DFT results

Q: What does MACE-MPA-0 (machine-learned potential) give for SrCaTiMnO6 [Pmmm]?
A: The atomic volume is 11.6 Å3/atom.

Task: estimate the PET-OMat-S (machine-learned potential) result for tetragonal GeBiSbS₄ [I4̄m2, No. 119].
Answer: atomic volume 24.5 Å3/atom